B substituting for Si in plane 1 (site 1, 4 Si neighbors) at the a-Ni0.50Si0.50/Si interface, sample 3
functional: r²SCAN
dopant-induced volume change ΔV: -16.0 Å³
residual ΔE after dopant removal: 0.064 eV
residual volume change after dopant removal (absolute value): 3.5 Å³

B substituting for Si in atomic layer 1 of the interface between amorphous Co0.50Si0.50 and Si (site 1, coordinated by 3 Co and 2 Si, sample 1)
functional: r²SCAN
dopant-induced volume change ΔV: -7.58 Å³
residual ΔE after dopant removal: 0.00061 eV
residual volume change after dopant removal (absolute value): 0.0055 Å³

As-doped a-Ti0.50Si0.50/Si contact (sample 1, dopant on Si site 1 in the film, coordination 4 Ti + 1 Si)
functional: r²SCAN
dopant-induced volume change ΔV: 0.702 Å³
residual ΔE after dopant removal: 0.00046 eV
residual volume change after dopant removal (absolute value): 0.027 Å³

In substituting for Si in atomic layer 2 of the interface between amorphous Co0.50Si0.50 and Si (site 4, coordinated by 2 Co and 3 Si, sample 1)
functional: r²SCAN
dopant-induced volume change ΔV: 10.6 Å³
residual ΔE after dopant removal: 0.00024 eV
residual volume change after dopant removal (absolute value): 0.16 Å³

P-doped a-Ti0.50Si0.50/Si contact (sample 8, dopant on Si site 2 in the film, coordination 2 Ti + 4 Si)
functional: r²SCAN
dopant-induced volume change ΔV: -2.68 Å³
residual ΔE after dopant removal: 0.0014 eV
residual volume change after dopant removal (absolute value): 0.061 Å³

B for Si in plane 3 (site 2, with 4 Si as neighbours) at a contact of amorphous Ti0.50Si0.50 on Si, sample 26
functional: r²SCAN
dopant-induced volume change ΔV: -11.8 Å³
residual ΔE after dopant removal: 0.0015 eV
residual volume change after dopant removal (absolute value): 0.068 Å³

Si-site Se at the junction of amorphous Ti0.50(Si,Ge)0.50 with Si0.5Ge0.5 (sample no. 11, layer 1, site no. 1, local environment: 2 Ge, 2 Si)
functional: r²SCAN
dopant-induced volume change ΔV: 4.70 Å³
residual ΔE after dopant removal: 0.00084 eV
residual volume change after dopant removal (absolute value): 0.31 Å³

substitutional As at the Ge site with 1 Ti and 3 Si neighbours (site 3) in the amorphous layer of the a-Ti0.50(Si,Ge)0.50/Si0.5Ge0.5 contact (sample 7)
functional: r²SCAN
dopant-induced volume change ΔV: -0.667 Å³
residual ΔE after dopant removal: 0.00010 eV
residual volume change after dopant removal (absolute value): 0.083 Å³

As substituting for Si in plane 2 (site 1, 4 Si neighbors) at the a-Mo0.33Si0.67/Si interface, sample 4
functional: r²SCAN
dopant-induced volume change ΔV: 2.19 Å³
residual ΔE after dopant removal: 0.00075 eV
residual volume change after dopant removal (absolute value): 0.44 Å³

Ga_Ge at the a-Ti0.50(Si,Ge)0.50/Si0.5Ge0.5 contact (plane 5, site 3, 1 Ge + 3 Si neighbours, sample 4)
functional: r²SCAN
dopant-induced volume change ΔV: -1.98 Å³
residual ΔE after dopant removal: 0.0010 eV
residual volume change after dopant removal (absolute value): 0.90 Å³

Sb substituting for Si in plane 3 (site 1, 4 Si neighbors) at the a-Ni0.50Si0.50/Si interface, sample 3
functional: r²SCAN
dopant-induced volume change ΔV: 8.27 Å³
residual ΔE after dopant removal: 0.0012 eV
residual volume change after dopant removal (absolute value): 0.23 Å³

carbon interstitial at site 3 (1 Ti and 3 Si neighbours) in an amorphous Ti0.50Si0.50 contact layer on silicon (sample 1)
functional: r²SCAN
dopant-induced volume change ΔV: 4.02 Å³
residual ΔE after dopant removal: 0.00068 eV
residual volume change after dopant removal (absolute value): 0.018 Å³